Computed values

W2NbC2Si (Cm, #8)
functional: PBEsol
density: 11.57 g/cm³
mean distance to the nearest neighbour: 2.207 Å
lattice constant a: 8.255 Å
lattice constant b: 2.960 Å
lattice constant c: 6.104 Å
β of the conventional cell: 99.23 °

RbKPdBr2Cl2 (P2/m, #10)
functional: HSE06
density: 3.192 g/cm³
mean distance to the nearest neighbour: 2.649 Å
lattice constant a: 7.297 Å
lattice constant b: 4.382 Å
lattice constant c: 7.543 Å
β of the conventional cell: 95.27 °

CsRb2AuF4 (Imm2)
functional: r2SCAN
density: 5.445 g/cm³
mean distance to the nearest neighbour: 2.542 Å
lattice constant a: 3.833 Å
lattice constant b: 6.785 Å
lattice constant c: 13.53 Å
mean distance from the Au site to its 4 nearest neighbours: 2.343 Å

AlCl3 (R-3c, #167)
functional: r2SCAN
density: 2.718 g/cm³
mean distance to the nearest neighbour: 2.342 Å
lattice constant a: 5.940 Å
lattice constant c: 15.99 Å
mean distance from Al to its 6 nearest neighbours: 2.342 Å
experiment: AlCl3 (hexagonal): density = 2.44 g/cm³ (298 K)